DFT results

* CoCl₂(101̄4) carrying one additional CoCl₂ formula unit, reaction Co(PEt3)* + 2 Cl* → CoCl2(PEt3)(g) at the added Co atom (originally bonded to 4 Cl), cell area 1.49 nm²: rev-vdW-DF2//r2SCAN+rVV10 (remark: not checked against measurements; another spin state is close in energy) energy change on desorption of the etch product 1.90 eV
* fluorinated bixbyite In2O3(111), with 3.4 F per nm², reaction In(OCH3)2* + F* → In vacancy + InF(OCH3)2(g) at a top In atom (originally bonded to 3 O and 3 F), 1.78 nm² cell: rev-vdW-DF2//r2SCAN+rVV10 (remark: not checked against measurements) energy change on desorption of the etch product 6.01 eV
* CuCl(110), reaction Cu(DME)* + Cl* → Cu vacancy + CuCl(DME)(g) (DME = 1,2-dimethoxyethane) at a top Cu atom (originally bonded to 3 Cl), 1.60 nm² cell: RPBE//r2SCAN+rVV10 (remark: not checked against measurements; the whole slab distorted, so it may not be the real surface) energy change on desorption of the etch product -0.07 eV
* clean NiO(100), reaction NiCl2(TMEDA)* + 2 H* (on O) → Ni vacancy holding 2 H + NiCl2(TMEDA)(g) (TMEDA = tetramethylethylenediamine) at a top Ni atom (originally bonded to 5 O), cell area 1.38 nm²: RPBE//r2SCAN+rVV10 (remark: not checked against measurements; its electronic state is in doubt) energy change on desorption of the etch product -0.24 eV
* (110) surface of NiF₂, reaction NiBr2* → Ni vacancy + NiBr2(g) at a top Ni atom (originally bonded to 5 F), cell area 1.20 nm²: r2SCAN+rVV10 (remark: not checked against measurements) energy change on desorption of the etch product 4.70 eV
* fluorinated monoclinic ZrO2(-111), with 18.0 F per nm², reaction Zr(CH3COO)4* → Zr vacancy + Zr(CH3COO)4(g) at a top Zr atom (originally bonded to 6 F; already out on the surface, 6.4 Å from its lattice site), in a rebuilt form of the surface, 1.33 nm² cell: rev-vdW-DF2//r2SCAN+rVV10 (remark: not checked against measurements; includes a rearrangement of the surface; the surface has many rebuilt forms, and lower ones may exist; the surface is metastable, as it has a lower form) energy change on desorption of the etch product 3.61 eV
* (100) surface of HfF₄, reaction Hf(CH3CN)2* + 4 F* → Hf vacancy + HfF4(CH3CN)2(g) at a top Hf atom (originally bonded to 6 F), cell area 1.52 nm²: r2SCAN+rVV10 (remark: not checked against measurements; a state may be metastable) energy change on desorption of the etch product 5.03 eV
* α-AlF3(01-12) at its fivefold site, reaction Al(NMe3)* + 3 F* → Al vacancy + AlF3(NMe3)(g) at a top Al atom (originally bonded to 5 F), 1.92 nm² cell: rev-vdW-DF2//r2SCAN+rVV10 (remark: not checked against measurements) energy change on desorption of the etch product 4.46 eV